crystal & space group & case & theory & deformation potential Ξ of the conduction band [eV] \\
\hline
monoclinic Cu2ZnSiSe3S & Cm & - & strained cells' levels (r²SCAN, without spin-orbit coupling) & 6.4 \\
CdGa2O4 spinel & - & temperature: 300, bands: hse06, carriers: electrons, doping: 19 & strained cells' levels (r²SCAN, without spin-orbit coupling) & 6.0 \\
tetragonal AgZnAuSiTe4 & I-4 & temperature: 300, bands: hse06, carriers: electrons, doping: 19 & strained cells' levels (r²SCAN, without spin-orbit coupling) & 7.2 \\
PbHfSe3 & Pnma & temperature: 600, bands: hse06, carriers: electrons, doping: 19 & strained cells' levels (r²SCAN, without spin-orbit coupling) & 1.3 \\
rhombohedral MgTe & R-3m & temperature: 900, bands: hse06, carriers: electrons, doping: 19 & strained cells' levels (r²SCAN, without spin-orbit coupling) & 1.5 \\
rhombohedral CaPb2SnTe4 & R-3m & temperature: 900, bands: hse06, carriers: electrons, doping: 19 & strained cells' levels (r²SCAN, without spin-orbit coupling) & 3.7 \\
monoclinic MoO3 & Pc & temperature: 900, bands: hse06, carriers: electrons, doping: 19 & strained cells' levels (r²SCAN, without spin-orbit coupling) & 2.6 \\
triclinic Zn8Bi3Sb13 & P1 & temperature: 600, bands: hse06, carriers: electrons, doping: 19 & strained cells' levels (r²SCAN, without spin-orbit coupling) & 1.5 \\
tetragonal TlInTe2 & - & temperature: 600, bands: hse06, carriers: electrons, doping: 19 & strained cells' levels (r²SCAN, without spin-orbit coupling) & 1.2 \\
rhombohedral ScInSe2 & R-3m & temperature: 600, bands: hse06, carriers: electrons, doping: 19 & strained cells' levels (r²SCAN, without spin-orbit coupling) & 1.6 \\
MgZnAsBr & P-3m1 & temperature: 900, bands: hse06, carriers: electrons, doping: 19 & strained cells' levels (r²SCAN, without spin-orbit coupling) & 2.5 \\
orthorhombic ordered SnTe0.5Se0.5 & Pmc21 & temperature: 900, bands: hse06, carriers: electrons, doping: 19 & strained cells' levels (r²SCAN, without spin-orbit coupling) & 4.2 \\
tetragonal BaZrN2 & P4/nmm & temperature: 300, bands: hse06, carriers: electrons, doping: 19 & strained cells' levels (r²SCAN, without spin-orbit coupling) & 3.1 \\
tetragonal Y2Bi4O8Te & P4/mmm & temperature: 900, bands: hse06, carriers: electrons, doping: 19 & strained cells' levels (r²SCAN, without spin-orbit coupling) & 3.5 \\
orthorhombic TaCu3Po4 & Fmm2 & - & strained cells' levels (r²SCAN, without spin-orbit coupling) & 0.8 \\
monoclinic Cu2AgSnP7 & P21/m & temperature: 600, bands: hse06, carriers: electrons, doping: 19 & strained cells' levels (r²SCAN, without spin-orbit coupling) & 2.3 \\
orthorhombic ordered ZnAs0.5P0.5 & Pca21 & temperature: 600, bands: hse06, carriers: electrons, doping: 19 & strained cells' levels (r²SCAN, without spin-orbit coupling) & 2.1 \\
Zn2BiSb3 & P21/c & - & strained cells' levels (r²SCAN, without spin-orbit coupling) & 2.4 \\
tetragonal RbTlIn2Se4 & P4/nbm & temperature: 600, bands: hse06, carriers: electrons, doping: 19 & strained cells' levels (r²SCAN, without spin-orbit coupling) & 1.2 \\
CdAs2 & Pna21 & temperature: 900, bands: hse06, carriers: electrons, doping: 19 & strained cells' levels (r²SCAN, without spin-orbit coupling) & 2.7 \\
Ag2In2Te3S & C2 & - & strained cells' levels (r²SCAN, without spin-orbit coupling) & 5.0 \\
Ag2InAlO4 & P-3m1 & - & strained cells' levels (r²SCAN, without spin-orbit coupling) & 5.9 \\
tetragonal Mg5Bi2Sb8 & I4122 & temperature: 900, bands: hse06, carriers: electrons, doping: 19 & strained cells' levels (r²SCAN, without spin-orbit coupling) & 2.4 \\
chalcopyrite ZnSiSb2 & - & temperature: 600, bands: hse06, carriers: electrons, doping: 19 & strained cells' levels (r²SCAN, without spin-orbit coupling) & 3.5 \\
monoclinic Na2InAlGe4 & Cc & temperature: 900, bands: hse06, carriers: electrons, doping: 19 & strained cells' levels (r²SCAN, without spin-orbit coupling) & 1.1 \\
tetragonal TlBiS4 & P4/nbm & temperature: 900, bands: hse06, carriers: electrons, doping: 19 & strained cells' levels (r²SCAN, without spin-orbit coupling) & 2.8 \\
orthorhombic Ba3BN3 & P212121 & temperature: 900, bands: hse06, carriers: electrons, doping: 19 & strained cells' levels (r²SCAN, without spin-orbit coupling) & 2.3 \\
orthorhombic AgBSe2 & Pna21 & temperature: 900, bands: hse06, carriers: electrons, doping: 19 & strained cells' levels (r²SCAN, without spin-orbit coupling) & 7.6 \\
orthorhombic Sc2TeSe2 & Immm & - & strained cells' levels (r²SCAN, without spin-orbit coupling) & 3.9 \\
PbSnS2 & P21/c & temperature: 600, bands: hse06, carriers: electrons, doping: 19 & strained cells' levels (r²SCAN, without spin-orbit coupling) & 2.2 \\
ZnH2 & P42/mnm & temperature: 300, bands: hse06, carriers: electrons, doping: 19 & strained cells' levels (r²SCAN, without spin-orbit coupling) & 4.6 \\
Cu2MgO4 & I41/amd & - & strained cells' levels (r²SCAN, without spin-orbit coupling) & 1.2 \\